| compound | symmetry | theory | result |
|---|---|---|---|
| RuCrCaP2 | #119 | r2SCAN | elastic tensor component C11 236 GPa; elastic tensor component C12 60.1 GPa; elastic tensor component C13 51.6 GPa; elastic tensor component C33 121 GPa; elastic tensor component C44 79.7 GPa; elastic tensor component C66 96.6 GPa |
| Zn4O9As2 | #14 | r2SCAN | elastic tensor component C44 45.1 GPa; elastic tensor component C55 46.6 GPa; elastic tensor component C66 33.7 GPa; elastic tensor component C15 -8.7 GPa; elastic tensor component C25 -1.3 GPa; elastic tensor component C35 -3.6 GPa |
| VSb2O5 | Pnma | r²SCAN+U | elastic tensor component C11 108 GPa; elastic tensor component C12 -11.0 GPa; elastic tensor component C13 23.8 GPa; elastic tensor component C22 94.9 GPa; elastic tensor component C23 5.4 GPa; elastic tensor component C33 29.3 GPa |
| RhV3 | #223 | r2SCAN | elastic tensor component C11 440 GPa; elastic tensor component C12 131 GPa; elastic tensor component C44 94.7 GPa |
| demicheleite-(I) (bismuth sulfide iodide) | #62 | r²SCAN+rVV10 | elastic tensor component C11 36.3 GPa; elastic tensor component C12 11.8 GPa; elastic tensor component C13 10.5 GPa; elastic tensor component C22 61.5 GPa; elastic tensor component C23 19.4 GPa; elastic tensor component C33 29.3 GPa |
| AlZn4 | #166 | r2SCAN | elastic tensor component C11 114 GPa; elastic tensor component C12 62.5 GPa; elastic tensor component C13 81.6 GPa; elastic tensor component C33 114 GPa; elastic tensor component C44 30.3 GPa; elastic tensor component C14 23.0 GPa |
| MnAgTe2 | #11 | r²SCAN+rVV10 | elastic tensor component C46 -5.9 GPa |
| Ca2RhPdZn | Imm2 | r2SCAN | elastic tensor component C11 126 GPa; elastic tensor component C12 41.8 GPa; elastic tensor component C13 78.6 GPa; elastic tensor component C22 109 GPa; elastic tensor component C23 38.7 GPa; elastic tensor component C33 132 GPa |